First-principles data

KSbZn [P6$_{3}$/mmc, #194], (11$\bar{2}$0) surface plane, film thickness 4.5 Å / GAM / E$_{vac}$ − E$_{VBM}$: 3.49 eV